Simulation summary

* Li$_{3}$O (space group P2$_{1}$/m): r2SCAN density 1.32 g/cm3, energy above the convex hull of competing phases 12 meV atom⁻¹, atomization energy per atom 3.37 eV atom⁻¹, electronic density of states at the Fermi level N(E$_{F}$) 0.13 per eV per atom
* Ag$_{3}$KTe$_{2}$ (space group C2/m): r²SCAN+rVV10 density 6.32 g/cm3, energy above the convex hull of competing phases -4 meV atom⁻¹, atomization energy per atom 3.01 eV atom⁻¹